DFT (PBE) gives ErPtSb (F-43m) (remark: 4f moments left out) a net magnetization of 0.0 Bohr magnetons per atom.

r²SCAN+rVV10 predicts that niobium(V) iodide (NbI5) (I4) has a density ρ of 4.85 g/cm3 and a cohesive energy of 2.82 eV atom⁻¹. In the lab, NbI5 (phase not stated) shows a density of 5.32 g/cm³.

DFT (r2SCAN) gives MgBeSi2N4 (P2_1) a net magnetization of 0.0 Bohr magnetons per atom.

DFT (r2SCAN) predicts that Cs4TcAg3P4 (P-43m) has a density ρ of 5.25 g/cm3 and a cohesive energy of 2.77 eV atom⁻¹.

DD-r²SCANH with spin-orbit coupling gives BiZn2O2(PO4) (Pnma) a difference between the lowest direct and fundamental band gaps (E_dir − E_g) in DD-r2SCANH of 0.11 eV.

DFT (r2SCAN) predicts that NH4FeS2 (C2/c) has a net magnetization of 0.0 Bohr magnetons per atom.

DFT (r2SCAN) gives V2MoRuP4 (Pc) a formation energy from the elements of -0.7 eV atom⁻¹.

DFT (r2SCAN) gives NiCoSe2 (P-3m1) (ISPIN = 1) a density ρ of 7.71 g/cm3, a cohesive energy of 3.79 eV atom⁻¹ and a Fermi-level density of states of 0.77 per eV per atom.

DFT (PBEsol) predicts that U3NbSb5 (P6_3/mcm) has a net magnetization of 0.7 Bohr magnetons per atom.

r²SCAN+U gives Rb2NiVCl6 (Fm-3m) a net magnetization of 0.5 Bohr magnetons per atom.

r²SCAN+U+rVV10 gives lepidocrocite-type vanadium(III) oxide hydroxide (Cmc2_1) a net magnetization of 0.0 Bohr magnetons per atom.

DFT (PBE) predicts that SrPt (Cmcm) has an atomic volume of 27 Å^3/atom.

hybrid DFT (HSE06) gives Li4CoO2F3 (R-3m) a calculated minimum vertical gap between the valence and conduction bands of 4.61 eV.

r²SCAN+U gives chromium(III) tantalate (CrTaO4) (P2_1/c) a formation energy from the elements of -2.9 eV atom⁻¹.

DFT (r2SCAN) gives BaGaSn (P-6m2) a formation energy from the elements of -0.7 eV atom⁻¹.

DFT (r2SCAN) predicts that Fe2RhAl2 (Cmmm) has an atomic volume of 13 Å^3/atom.